Calculated properties

formula & space group & system & theory & remark & result \\
\hline
Ba$_{3}$SrFe$_{2}$Se$_{9}$ & P3m1 & - & r²SCAN & not the ground state & density of states within about 0.4 eV of the Fermi level 0.495 states/eV per atom; shear modulus (Hill average) 5.12 GPa; Young's modulus (Hill average) 14.70 GPa; largest spin moment on one atom 3.437 μB; Poisson's ratio (Hill average) 0.436 \\
Ir$_{4}$SiGe & Pmn2$_{1}$ & applied [100]–[001] shear of +5.4% & HSE & - & density of states within about 0.4 eV of the Fermi level 0.343 states/eV per atom; energy relative to the unstrained cell 15.17 meV/atom; shear stress 6.491 GPa \\
Hf$_{6}$TiMnPd$_{4}$ & I4mm & applied [110]–[001] shear of +3% & GGA-PBEsol & not the ground state & density of states within about 0.4 eV of the Fermi level 0.810 states/eV per atom; spin polarisation near the Fermi level 8.45 %; largest spin moment on one atom 3.034 μB; energy relative to the unstrained cell 3.042 meV/atom; shear stress 1.962 GPa \\
Cu$_{6}$GeO$_{8}$ & Fm$\bar{3}$m & external pressure of 6 GPa & revTPSS & - & density of states within about 0.4 eV of the Fermi level 0.413 states/eV per atom \\
B$_{6}$N$_{5}$Sb & Cm & - & r²SCAN & - & density of states within about 0.4 eV of the Fermi level 0.119 states/eV per atom \\
MnGa$_{2}$PO$_{8}$ & Cmmm & - & DFT-LDA & - & density of states within about 0.4 eV of the Fermi level 0.331 states/eV per atom; spin polarisation near the Fermi level 52.58 %; largest spin moment on one atom 2.210 μB \\
Ta$_{3}$Cr$_{3}$C$_{2}$N$_{4}$ & P3m1 & - & TPSS & - & density of states within about 0.4 eV of the Fermi level 0.451 states/eV per atom; spin polarisation near the Fermi level 29.61 %; largest spin moment on one atom 2.759 μB \\
WNi2Si3 & Pmc21 & - & DFT-LDA & - & density of states within about 0.4 eV of the Fermi level 0.258 states/eV per atom \\
Zr$_{2}$WTi$_{2}$C$_{5}$ & R$\bar{3}$m & external pressure of 8 GPa & HSE & - & density of states within about 0.4 eV of the Fermi level 0.169 states/eV per atom \\
HfSnSe$_{2}$Te$_{2}$ & Pm & -1% (001) biaxial strain & r²SCAN+D3(BJ) & - & density of states within about 0.4 eV of the Fermi level 0.250 states/eV per atom; energy relative to the unstrained cell 1.864 meV/atom; mean in-plane stress, positive in tension -1.085 GPa \\
Rh$_{6}$CuNiAl$_{4}$ & I4/mmm & - & r²SCAN & - & density of states within about 0.4 eV of the Fermi level 0.505 states/eV per atom; spin polarisation near the Fermi level -22.44 %; largest spin moment on one atom 1.091 μB \\
MnIrPt$_{6}$ & I4/mmm & - & v2-sregTM & - & density of states within about 0.4 eV of the Fermi level 1.020 states/eV per atom; largest spin moment on one atom 3.945 μB \\
Au$_{3}$Ag$_{6}$In$_{2}$ & C2/m & - & r²SCAN+rVV10 & - & density of states within about 0.4 eV of the Fermi level 0.262 states/eV per atom \\
Ti2AsPSe8 & C2/m & -3.6% biaxial strain in the (001) plane, other dimensions held & mBEEF & - & density of states within about 0.4 eV of the Fermi level 0.305 states/eV per atom \\
CsV$_{2}$S$_{2}$O & P4/mmm & - & r²SCAN+SOC & - & density of states within about 0.4 eV of the Fermi level 0.303 states/eV per atom; largest spin moment on one atom 2.004 μB; largest orbital moment on one atom, in size 0.015 μB \\
Zr$_{3}$VSe$_{8}$ & R$\bar{3}$m & - & DFT-LDA & - & density of states within about 0.4 eV of the Fermi level 0.421 states/eV per atom; spin polarisation near the Fermi level 57.02 %; largest spin moment on one atom 1.124 μB \\
Au$_{3}$InSb$_{2}$ & Cmcm & +2% uniaxial deformation along [100] & HSE & - & density of states within about 0.4 eV of the Fermi level 0.310 states/eV per atom \\
Ag$_{6}$BiSbO$_{8}$ & R3 & using the Ag$_{6}$BiAsO$_{8}$ cell parameters & GGA-PBEsol & doubtful: it relaxed to a cell whose proportions differ from the given one's by over 8% & density of states within about 0.4 eV of the Fermi level 0.428 states/eV per atom \\
Pd$_{3}$Ni$_{3}$Ag$_{2}$AuSn$_{6}$ & R3 & - & GGA-PBEsol & - & density of states within about 0.4 eV of the Fermi level 0.357 states/eV per atom \\
LiP$_{2}$VS$_{6}$ & P2/c & - & r²SCAN+D3(BJ) & not the ground state & density of states within about 0.4 eV of the Fermi level 0.158 states/eV per atom; spin polarisation near the Fermi level 98.21 %; largest spin moment on one atom 1.876 μB \\
TiHf$_{2}$NbO$_{8}$ & Cm & -2.4% uniaxial deformation along [001] & r²SCAN & doubtful: the average over energy may be far from the value at the Fermi level itself, and can even change the other way & density of states within about 0.4 eV of the Fermi level 0.513 states/eV per atom \\
Cs$_{2}$LiRuC$_{6}$N$_{6}$ & Fm$\bar{3}$m & - & PBEsol+SOC & - & density of states within about 0.4 eV of the Fermi level 0.329 states/eV per atom; largest spin moment on one atom 0.616 μB; largest orbital moment on one atom, in size 0.141 μB \\
ZnTi$_{2}$O$_{4}$ & Fd$\bar{3}$m & -1% (111) biaxial strain & r²SCAN & - & density of states within about 0.4 eV of the Fermi level 0.561 states/eV per atom; energy relative to the unstrained cell 1.643 meV/atom; mean in-plane stress, positive in tension -2.397 GPa \\
VTi2Si3C6 & P3m1 & at 2 GPa & HSE & - & density of states within about 0.4 eV of the Fermi level 0.179 states/eV per atom \\